Computed values

## Ru2Co in P-3m1, (0001) surface, 18.9 Å film
MS-B86bl results
remark: doubtful: the run may have ended in a false, metastable or unconverged electronic or spin state
DOS near EF (about ±0.2 eV): 1.407 states/eV per atom
spin polarisation of the electronic states near the Fermi level: 4.24 %

## Zr4HfC4N in I4/mmm, (110) facet, film thickness 7.0 Å
r²SCAN results
DOS near EF (about ±0.2 eV): 0.193 states/eV per atom

## IrFe8 in I4/mmm, (100) facet, film thickness 8.5 Å
vdW-DF-C09 results
DOS near EF (about ±0.2 eV): 1.115 states/eV per atom
spin polarisation of the electronic states near the Fermi level: -40.51 %
max. atomic spin moment ms: 3.111 Bohr magnetons

## Fe2TiZr in P4/mmm, (110) facet, film thickness 8.5 Å
HSE12s results
DOS near EF (about ±0.2 eV): 0.717 states/eV per atom

## LaRhGe in C2/m, (001) surface, 10.4 Å film
GGA-PBEsol results
DOS near EF (about ±0.2 eV): 0.562 states/eV per atom

## ZnSc2Mg in P4/mmm, (110) facet, film thickness 7.0 Å
GGA-PBEsol results
DOS near EF (about ±0.2 eV): 1.179 states/eV per atom

## MoNb, (110)-oriented film, with a thickness of about 9 Å
WC results
DOS near EF (about ±0.2 eV): 0.925 states/eV per atom

## Sn3Pt2Sc3 in P-62m, (10-10) facet, film thickness 6.4 Å
GGA-PBEsol results
DOS near EF (about ±0.2 eV): 0.603 states/eV per atom